SrNi₂In₂ intermetallic, (001) thin film, about 10 Å thick (on the ordered crystal's own axes), with Sn for the outermost In
functional: HSE
work function φ: 4.46 eV